At the r2SCAN+D3(BJ) level, S7Se3Sn3Ti2 [P3m1] (+1.5% strain along [11-20], no Poisson relaxation) (remark: without LO-TO splitting) shows a highest optical phonon frequency at Γ of 367 cm-1.